compound & symmetry & system & method & remark & energy of formation [eV per atom] & experiment \\
\hline
AgAl & R-3m & started as R-3m & r²SCAN & - & -0.03 & - \\
alpha-PbO2-type SnO2 & Pbcn & - & r²SCAN & doubtful: it includes the strain energy of another functional's geometry & -1.94 & SnO2 (P42/mnm): formation enthalpy -580.8 kJ/mol (298 K, combustion calorimetry) \\
La$_3$Au & No. 194 & - & PET-OMat-S (machine-learned potential) & - & -0.27 & - \\
Gd$_2$V$_2$MoCr$_4$ & No. 14 & - & PBE+U & - & 0.42 & - \\
In4Al2N3P3 & Cm & - & SCAN & doubtful: it includes the strain energy of another functional's geometry & -0.31 & - \\
GaSnTe2 & P4/mmm & - & r²SCAN & - & -0.19 & - \\
ordered Ta$_{0.5}$Nb$_{0.5}$W$_2$ & No. 216 & - & SevenNet-0 (machine-learned potential) & - & -0.13 & - \\
RbCu3HfSe4 & P-43m & - & r²SCAN & doubtful: it includes the strain energy of another functional's geometry & -0.70 & - \\